Calculated properties

ethylenediamine adsorbed on α-cristobalite SiO2(101) with 4.9 single silanols per nm² (coverage 0.61 per nm², intact) was studied in r²SCAN+rVV10, where its Q_Bader(adsorbate), net equals 0.16 e and its change in vacuum level on adsorption equals -0.82 eV.
The reaction Ru(EtCp)2 → Ru(EtCp)* + EtCp* (Ru(EtCp)2 = bis(ethylcyclopentadienyl)ruthenium) at a full inhibitor layer of pyridine (bound by pyridine → C5H4N* + ½ H2; 4.6 per nm²) on bare molybdenum(110) (surface cell area 1.54 nm²) was studied in optB88-vdW//r²SCAN+rVV10 (remark: not checked against measurements; from a constrained structure, not a true saddle), where its ETS − E(separated reactants) equals 6.07 eV, its reaction barrier from the adsorbed state equals 7.01 eV and its ΔETS, inhibited minus uninhibited surface, each at its best site equals 8.25 eV.
gaseous PtMe (name: methylplatinum) was studied in r²SCAN-D4//ωB97X-D3(BJ) (remark: not checked against measurements), where its vertical IP equals 8.93 eV.
Sr-doped monoclinic Hf0.5Zr0.5O2 (P21/c) with Sr on 3.12% of cation sites and charge-compensating vacancies on 1.56% of O sites (coherent with the (001) plane of the polar phase at +1% biaxial strain, in its own most stable orientation, one SQS supercell (Zr16Hf15SrO63)) was studied in r²SCAN+rVV10, where its effective coordination number of Sr equals 5.7, its average first-shell bond length of Sr equals 2.405 angstrom, its effective coordination number of Hf equals 6.7, its average first-shell bond length of Hf equals 2.131 angstrom, its effective coordination number of Zr equals 6.6 and its average first-shell bond length of Zr equals 2.146 angstrom.
Within ωB97M-V/SMD//B3LYP-D4, the first intermediate in the aqueous cleavage of the Si-Sn bond of SiF3-SnH3 (a cluster model of SiGeSn) by OH⁻ (3 further explicit waters, etchant at 1 mol/L, associative path; at this point: adduct) is found to have a Wiberg bond index (WBI) for the Si-Sn bond to the departing group of 0.84, a central Si atomic charge (IAO) of 1.63 e, a charge of the departing Sn atom in the intrinsic atomic orbital basis of 0.34 e and a new-bond Si–O Wiberg index of 0.70.
CNC(CH3)NC on the (111) surface of nickel was studied in RPBE//rev-vdW-DF2 (remark: the same calculation in rev-vdW-DF2 missed its lab check), where its formation energy relative to CH4(g), NH3(g) and H2(g) equals 6.60 eV.
the elementary step CH3CHCH2* → CH2CHCH2* + H* on CH3C-covered Rh(111) with 4.0 preadsorbed CH3C per nm² (supercell area of 1.01 nm²) was studied in harmonic transition-state theory on RPBE//rev-vdW-DF2 (remark: the reactant is unbound in this method, so this means little), where its lg(k_fwd/s⁻¹) at 200 °C equals 8.8, its lg(k_fwd/s⁻¹) at 300 °C equals 9.4 and its lg(k_fwd/s⁻¹) at 400 °C equals 9.9.
O vacancy (V_O) in an MIM stack of amorphous Ta2O5 with TiN(001) electrodes, 5.2 more O atoms/nm² (amorphous Ta2O5 region, 4.2 Å away from the last atomic plane of the electrode at interface 2, bonded to 2×Ta, 8.6×10¹³ cm⁻²) was studied in hybrid DFT (HSE06) (remark: one site in one model; only metastable here), where its number of electrons the electrode gains from the defect, from Bader analysis equals 0.00 and its minimum Ta-Ta distance across the vacant site equals 3.03 angstrom.